Simulation summary

Mn substituting for Ga paired with Mg substituting for Ga (MnGa–MgGa) in gallium mononitride (GaN) (charge +1, spin 1, about Cs symmetry, nucleus: Ga with 4 N at 1.92 to 2.03 Å, 3.2 Å from the atom with the most spin, mean of 2 alike) was studied in DFT-HSE06, where its ⁶⁹Ga quadrupole coupling constant equals 25.0 MHz, its electric field gradient asymmetry parameter equals 0.16, its integrated spin magnetization in the atom's Voronoi volume equals 0.008 electrons, its integrated s spin density inside the atomic PAW sphere equals 0.003 electrons and its net p-electron spin within the atom's projector augmented-wave sphere equals 0.006 electrons.
Mn on Ga's site in β-Ga2O3 (C2/m) (charge -1, spin 5/2, on the Ga site with 6 O at a mean 2.00 Å, about Cs symmetry, nucleus: Ga with 6 O at 1.89 to 2.10 Å, 3.05 Å from the atom with the most spin, mean of 2 alike) was studied in DFT-HSE06, where its ⁶⁹Ga quadrupole coupling constant equals -7.24 MHz, its electric field gradient asymmetry parameter equals 0.54, its integrated spin magnetization in the atom's Voronoi volume equals 0.002 electrons and its integrated s spin density inside the atomic PAW sphere equals 0.002 electrons.